First-principles data

[HSE06 hybrid DFT] chalcopyrite lithium indium telluride (I-42d): calculated lowest direct bandgap = 2.28 eV, D_calc = 4.67 g/cc, ΔE vs. competing phases = -62 meV per atom; vs measured: band gap = 1.5 eV (tetragonal, direct), density = 4.87 g/cm³ (tetragonal)
[GW (G₀W₀@r2SCAN)] Sr2As2O3Se2 (C2/c), start: r²SCAN: calculated energy gap = 3.85 eV
[DD-r2SCANH] Na3Si5B3O16 (P6_3): calculated energy gap = 9.86 eV
[HSE06 hybrid DFT] PbPtF6 (R-3m): calculated lowest direct bandgap = 4.38 eV, D_calc = 7.66 g/cc, ΔE vs. competing phases = 21 meV per atom; vs measured: density = 7.98 g/cm³ (BaGeF6 type, powder)
[r2SCAN+U] CsMn2O3 (C222_1): average volume per atom = 20.0 Å³ per atom
[r2SCAN meta-GGA] Li6AsF3 (P4/nmm): magnetic moment per atom = 0.00 Bohr magnetons per atom
[r2SCAN+U linear response, Monte Carlo] K2NiCoCl6 (P4/mmm), transition: Néel: linear-response Néel temperature TN = 267 K
[r2SCAN meta-GGA] Cs2MnF5 (P4/mmm): maximum local magnetic moment = 3.23 μB, μ0M = 0.00 T, min(E_non-FM) − EFM = -51 meV per magnetic atom
[DFT (PBE)] NiSiSe (Pca21): formation enthalpy = -0.32 eV per atom
[r2SCAN+rVV10] chalcopyrite AgInSe2 (I-42d): D_calc = 5.71 g/cc, ΔE vs. competing phases = -25 meV per atom; vs measured: density = 5.82 g/cm³ (chalcopyrite, 298 K)
[HSE06 hybrid DFT] LiNH2 (Fddd): calculated lowest direct bandgap = 4.74 eV, D_calc = 1.18 g/cc, ΔE vs. competing phases = -79 meV per atom; vs measured: LiNH2 (phase not stated): density = 1.178 g/cm³ (tetragonal)
[r2SCAN meta-GGA] TaW3C4 (P-6m2): average volume per atom = 10.7 Å³ per atom
[DFT (PBE)] Ti5Sn2Si (I4/mcm): formation enthalpy = -0.52 eV per atom
[r2SCAN meta-GGA] NbCoGe (Pnma): bulk modulus K = 217 GPa
[DFT (PBE)] TiBe2H2 (P6/mmm): magnetic moment per atom = 0.00 Bohr magnetons per atom
[r2SCAN meta-GGA] Li5OCl3 (P63/mcm): D_calc = 2.05 g/cc, ΔE vs. competing phases = 156 meV per atom, E_coh = 3.51 eV per atom